Calculations on randomly placed Cl atoms on C sites in TiC (space group Fm-3m) (12.0 per 100 lattice sites, or 24% of the C sites, atoms at rest, averaged over directions) with r2SCAN + Kubo-Greenwood on PBEsol geometries (remark: not checked against measurements) yield a residual electrical resistivity of 136 μΩ-cm and a specific residual resistivity of the defects ρ$_0$/c of 11 μΩ cm per % of sites. With r2SCAN + Kubo-Greenwood on PBEsol geometries, we obtain for hydrogen atoms randomly occupying nitrogen lattice sites in HfN (space group Fm-3m, No. 225) (concentration 24% on the nitrogen sublattice, 12.0 per 100 sites overall, frozen ions, orientationally averaged) (remark: not checked against measurements) a residual electrical resistivity of 156 μΩ-cm and a specific residual resistivity of the defects ρ$_0$/c of 13 μΩ cm per % of sites. With PBEsol + Kubo-Greenwood, we obtain for randomly placed interstitial C atoms in Co (space group P63/mmc) (6.2 per 100 lattice sites, begun with parallel moments, atoms at rest, averaged over directions, two spin channels in parallel) (remark: not checked against measurements; spin mixing could raise it; functionals differ widely on it) a residual electrical resistivity of 28.3 μΩ-cm and a specific residual resistivity of the defects ρ$_0$/c of 4.5 μΩ cm per % of sites. With LDA + Kubo-Greenwood on PBEsol geometries, we obtain for aluminum atoms randomly occupying titanium lattice sites in Ti$_3$Al (space group P6$_3$/mmc, No. 194) (concentration 8% on the titanium sublattice, 6.2 per 100 sites overall, frozen ions, orientationally averaged) (remark: not checked against measurements; unreliable and perhaps mostly an artifact, as the method gives even the perfect crystal a sizable resistivity; the host has few or slow carriers, so it may be off severalfold) a residual electrical resistivity of 184 μΩ-cm and a specific residual resistivity of the defects ρ$_0$/c of 29 μΩ cm per % of sites. Calculations on randomly placed interstitial H atoms in MoSi2 (space group I4/mmm) (5.8 per 100 lattice sites, atoms at rest, averaged over directions) with r2SCAN + Kubo-Greenwood on PBEsol geometries (remark: not checked against measurements; over 15% unsure, as the sampled cells differ; the extrapolation to zero broadening is over 20% unsure; may be somewhat high, as the method gives the perfect crystal a resistivity too; the host has few or slow carriers, so it may be off severalfold) yield a residual electrical resistivity of 14.0 μΩ-cm and a specific residual resistivity of the defects ρ$_0$/c of 2.4 μΩ cm per % of sites. With r2SCAN + Kubo-Greenwood on PBEsol geometries, we obtain for aluminum atoms randomly occupying ruthenium lattice sites in Ru (space group P6$_3$/mmc, No. 194) (N$_{defects}$/N$_{sites}$ = 3.1/100, static ions, directional average) (remark: not checked against measurements) a residual electrical resistivity of 20.0 μΩ-cm and a specific residual resistivity of the defects ρ$_0$/c of 6.4 μΩ cm per % of sites. With r2SCAN + Kubo-Greenwood on PBEsol geometries, we obtain for aluminum atoms randomly occupying tantalum lattice sites in Ta$_2$N (space group P-3m1, No. 164) (concentration 18% on the tantalum sublattice, 12.1 per 100 sites overall, frozen ions, orientationally averaged) (remark: not checked against measurements) a residual electrical resistivity of 96.4 μΩ-cm and a specific residual resistivity of the defects ρ$_0$/c of 8.0 μΩ cm per % of sites. Calculations on silicon atoms randomly occupying titanium lattice sites in Ti (space group P6$_3$/mmc, No. 194) (N$_{defects}$/N$_{sites}$ = 6.2/100, static ions, directional average) with LDA + Kubo-Greenwood on PBEsol geometries (remark: not checked against measurements) yield a residual electrical resistivity of 112 μΩ-cm and a specific residual resistivity of the defects ρ$_0$/c of 18 μΩ cm per % of sites. With r2SCAN + Kubo-Greenwood on PBEsol geometries, we obtain for structurally amorphous Cu$_{20}$Al$_{80}$ (melt-and-quench structure, atoms held fixed) (remark: this method missed its lab check on glasses; a learned potential made the glass) a ρ$_0$ of 27.5 μΩ-cm. With PBEsol + Kubo-Greenwood, we obtain for chlorine atoms randomly occupying carbon lattice sites in WC (space group P-6m2, No. 187) (concentration 12% on the carbon sublattice, 5.9 per 100 sites overall, frozen ions, orientationally averaged) (remark: not checked against measurements; over 15% unsure, as the sampled cells differ) a residual electrical resistivity of 94.3 μΩ-cm and a specific residual resistivity of the defects ρ$_0$/c of 16 μΩ cm per % of sites. With r2SCAN + Kubo-Greenwood on PBEsol geometries, we obtain for randomly placed Si atoms on Ir sites in IrSi (space group Pnma) (3.0 per 100 lattice sites, or 6% of the Ir sites, atoms at rest, averaged over directions) (remark: not checked against measurements; part may come from the host's own distortion; a cell changed shape, which a film might not allow) a residual electrical resistivity of 141 μΩ-cm and a specific residual resistivity of the defects ρ$_0$/c of 47 μΩ cm per % of sites. With PBEsol + Kubo-Greenwood, we obtain for silicon atoms randomly occupying molybdenum lattice sites in Mo$_3$Si (space group Pm-3n, No. 223) (concentration 8% on the molybdenum sublattice, 6.2 per 100 sites overall, frozen ions, orientationally averaged) (remark: not checked against measurements) a residual electrical resistivity of 75.3 μΩ-cm and a specific residual resistivity of the defects ρ$_0$/c of 12 μΩ cm per % of sites. With r2SCAN + Kubo-Greenwood on PBEsol geometries, we obtain for antisite disorder in RhAl (space group Pm-3m) (long-range order parameter 0.91, where 1 is ordered and 0 random, atoms at rest, averaged over directions) (remark: not checked against measurements) a residual electrical resistivity of 167 μΩ-cm. Calculations on N atoms randomly occupying interstitial sites in NiAl (space group Pm-3m, No. 221) (N$_{defects}$/N$_{sites}$ = 2.8/100, static ions, directional average) with PBEsol + Kubo-Greenwood (remark: not checked against measurements) yield a residual electrical resistivity of 39.4 μΩ-cm and a specific residual resistivity of the defects ρ$_0$/c of 14 μΩ cm per % of sites. Calculations on randomly placed B atoms on C sites in TaC (space group Fm-3m) (12.0 per 100 lattice sites, or 24% of the C sites, atoms at rest, averaged over directions) with r2SCAN + Kubo-Greenwood on PBEsol geometries (remark: not checked against measurements) yield a residual electrical resistivity of 8.1 μΩ-cm and a specific residual resistivity of the defects ρ$_0$/c of 0.67 μΩ cm per % of sites. Calculations on structurally amorphous PdSi (melt-and-quench structure, atoms held fixed) with LDA + Kubo-Greenwood on PBEsol geometries (remark: the same calculation in r2SCAN missed its lab check on glasses; a learned potential made the glass) yield a ρ$_0$ of 153 μΩ-cm. With LDA + Kubo-Greenwood on PBEsol geometries, we obtain for structurally amorphous Ta$_{54}$C$_{36}$N$_{10}$ (melt-and-quench structure, atoms held fixed) (remark: the same calculation in r2SCAN missed its lab check on glasses; some light atoms bonded to each other; one sample is partly crystalline; a learned potential made the glass) a ρ$_0$ of 202 μΩ-cm. With r2SCAN + Kubo-Greenwood on PBEsol geometries, we obtain for vacancies created by randomly removing Ti atoms in TiAl (space group P4/mmm, No. 123) (concentration 6% on the titanium sublattice, 2.9 per 100 sites overall, frozen ions, orientationally averaged) (remark: not checked against measurements) a residual electrical resistivity of 46.8 μΩ-cm and a specific residual resistivity of the defects ρ$_0$/c of 16 μΩ cm per % of sites. Calculations on silicon atoms randomly occupying ruthenium lattice sites in RuSi (space group Pm-3m, No. 221) (concentration 6% on the ruthenium sublattice, 2.8 per 100 sites overall, frozen ions, orientationally averaged) with PBEsol + Kubo-Greenwood (remark: not checked against measurements; the extrapolation to zero broadening is over 20% unsure) yield a residual electrical resistivity of 23.6 μΩ-cm and a specific residual resistivity of the defects ρ$_0$/c of 8.3 μΩ cm per % of sites. Calculations on vacancies created by randomly removing Al atoms in Al$_3$Li (space group Pm-3m, No. 221) (concentration 8% on the aluminum sublattice, 5.8 per 100 sites overall, frozen ions, orientationally averaged) with LDA + Kubo-Greenwood on PBEsol geometries (remark: not checked against measurements) yield a residual electrical resistivity of 26.6 μΩ-cm and a specific residual resistivity of the defects ρ$_0$/c of 4.6 μΩ cm per % of sites. With LDA + Kubo-Greenwood on PBEsol geometries, we obtain for amorphous CuAl (melt-quenched, atoms at rest) (remark: the same calculation in r2SCAN missed its lab check on glasses; a learned potential made the glass) a ρ$_0$ of 64.5 μΩ-cm. With PBEsol + Kubo-Greenwood, we obtain for vacancies created by randomly removing Sc atoms in Al$_2$Sc (space group Fd-3m, No. 227) (concentration 18% on the scandium sublattice, 5.9 per 100 sites overall, frozen ions, orientationally averaged) (remark: not checked against measurements) a residual electrical resistivity of 92.9 μΩ-cm and a specific residual resistivity of the defects ρ$_0$/c of 16 μΩ cm per % of sites. With PBEsol + Kubo-Greenwood, we obtain for phosphorus atoms randomly occupying tungsten lattice sites in W (space group Im-3m, No. 229) (N$_{defects}$/N$_{sites}$ = 12.0/100, static ions, directional average) (remark: not checked against measurements; spin-orbit coupling, which is left out, would probably raise it) a residual electrical resistivity of 104 μΩ-cm and a specific residual resistivity of the defects ρ$_0$/c of 8.7 μΩ cm per % of sites. With PBEsol + Kubo-Greenwood, we obtain for anti-site disordering in Os$_2$Al$_3$ (space group I4/mmm, No. 139) (long-range order parameter 0.75, where 1 is ordered and 0 random, begun with parallel moments, atoms at rest, averaged over directions, two spin channels in parallel) (remark: not checked against measurements; spin mixing could raise it; the true value may be far higher, owing to localization; spin-orbit coupling, which is left out, would probably raise it) a residual electrical resistivity of 350 μΩ-cm. With LDA + Kubo-Greenwood on PBEsol geometries, we obtain for structurally amorphous Ru$_{65}$C$_{35}$ (melt-and-quench structure, atoms held fixed) (remark: the same calculation in r2SCAN missed its lab check on glasses; some light atoms bonded to each other; not fully relaxed; a learned potential made the glass) a ρ$_0$ of 131 μΩ-cm. Calculations on randomly placed Si atoms on Rh sites in RhSi (space group Pnma) (6.0 per 100 lattice sites, or 12% of the Rh sites, atoms at rest, averaged over directions) with r2SCAN + Kubo-Greenwood on PBEsol geometries (remark: not checked against measurements; the host has few or slow carriers, so it may be off severalfold; a cell changed shape, which a film might not allow) yield a residual electrical resistivity of 227 μΩ-cm and a specific residual resistivity of the defects ρ$_0$/c of 38 μΩ cm per % of sites. Calculations on anti-site disordering in Al$_4$Ca (space group I4/mmm, No. 139) (chemical long-range order 0.75 on a scale from 0 for random to 1 for ordered, stationary atoms, mean over directions) with r2SCAN + Kubo-Greenwood on PBEsol geometries (remark: not checked against measurements; the lattice partly rebuilt itself on relaxing; a cell changed shape, which a film might not allow) yield a residual electrical resistivity of 116 μΩ-cm. With LDA + Kubo-Greenwood on PBEsol geometries, we obtain for anti-site disordering in Al$_2$Ca (space group Fd-3m, No. 227) (chemical long-range order 0.01 on a scale from 0 for random to 1 for ordered, stationary atoms, mean over directions) (remark: not checked against measurements; the lattice partly rebuilt itself on relaxing; a cell changed shape, which a film might not allow) a residual electrical resistivity of 149 μΩ-cm. Calculations on vacancies created by randomly removing Si atoms in NiSi$_2$ (space group Fm-3m, No. 225) (concentration 18% on the silicon sublattice, 12.1 per 100 sites overall, frozen ions, orientationally averaged) with PBEsol + Kubo-Greenwood (remark: not checked against measurements; not fully relaxed) yield a residual electrical resistivity of 120 μΩ-cm and a specific residual resistivity of the defects ρ$_0$/c of 9.9 μΩ cm per % of sites. With r2SCAN + Kubo-Greenwood on PBEsol geometries, we obtain for structurally amorphous Cu$_{65}$N$_{35}$ (melt-and-quench structure, atoms held fixed) (remark: this method missed its lab check on glasses; the cells have too few levels near the Fermi level for a sure extrapolation; the true value may be far higher, owing to localization; some light atoms bonded to each other; partly a metal with trapped N2 molecules; its elements have begun to separate, so it may depend on the cell's size; not fully relaxed; a learned potential made the glass) a ρ$_0$ of 845 μΩ-cm. Calculations on nickel atoms randomly occupying silicon lattice sites in NiSi (space group Pnma, No. 62) (concentration 6% on the silicon sublattice, 3.1 per 100 sites overall, frozen ions, orientationally averaged) with r2SCAN + Kubo-Greenwood on PBEsol geometries (remark: not checked against measurements; a cell changed shape, which a film might not allow) yield a residual electrical resistivity of 33.6 μΩ-cm and a specific residual resistivity of the defects ρ$_0$/c of 11 μΩ cm per % of sites. With r2SCAN + Kubo-Greenwood on PBEsol geometries, we obtain for aluminum atoms randomly occupying iridium lattice sites in IrAl (space group Pm-3m, No. 221) (concentration 24% on the iridium sublattice, 11.8 per 100 sites overall, frozen ions, orientationally averaged) (remark: not checked against measurements; spin-orbit coupling, which is left out, would probably raise it; a cell changed shape, which a film might not allow) a residual electrical resistivity of 92.8 μΩ-cm and a specific residual resistivity of the defects ρ$_0$/c of 7.9 μΩ cm per % of sites.